hybrid DFT (HSE06) gives AuBr4Cs5(110) surface (I4/mmm, no. 139) (14.4 Å thick layer) a conduction band minimum below the vacuum level of 1.4 eV.
DFT (r2SCAN) gives CuK2NbSe4(010) surface (Fddd, no. 70) (16.7 Å thick layer) a surface energy γ of 0.2 J m-2.
OFR2 gives Ge2Si4V3 (C2, no. 5) (remark: doubtful: it includes the strain energy of another functional's geometry) a formation enthalpy of -0.3 eV/atom.
DFT (PBEsol) predicts that GaInPt4Y2(10-10) surface (P-3m1, no. 164) (11.5 Å thick layer) has a surface energy γ of 1.8 J m-2.
Experiment gives undoped GaP (F-43m) a band gap of 2.26 eV (approximate). hybrid DFT (HSE06) gives Bi substituting for P in zinc-blende GaP (F-43m) (3.7% Bi) a theoretical widest DOS gap near the Fermi level E_F of 2.033 eV and a theoretical energy of the lowest unoccupied state relative to the highest occupied state of 2.033 eV.
r2SCAN-L predicts that Nb2SSe2Sn2Te5 (Cm, no. 8) has a density of electronic states g(E) within roughly 0.4 eV on either side of the Fermi level of 0.397 states/eV per atom.
hybrid DFT (HSE06) gives calcium pyrotantalate(110) surface (C2/m, no. 12) (16.3 Å thick layer) a theoretical electronic band gap of 5.7 eV.
MS-B86bl predicts that a neutral Si vacancy in Ni6BSi2 (P31m) (27-atom cell) has a density of electronic states g(E) within roughly 0.4 eV on either side of the Fermi level of 0.660 states/eV per atom.
MACE-MPA-0 (machine-learned potential) gives MoPt5V4 (P4/mmm, no. 123) (remark: without LO-TO splitting) an ω_max(Γ) of 253 1/cm.
DFT (LDA) gives CaF6Sn(001) surface (Fm-3m, no. 225) (8.4 Å thick layer) (remark: doubtful: it includes the strain energy of another functional's geometry) a surface energy γ of 0.4 J m-2.
AM05 gives a thin (001)-oriented layer of Au2Ca4Sr (thickness ≈ 8 Å, indices referred to the ordered cell, Ba substituted for the outermost Ca) a theoretical electronic band gap of 0.0 eV.
HISS+SOC predicts that Cd3STe2 (Imm2, no. 44) has a theoretical electronic band gap of 1.5 eV.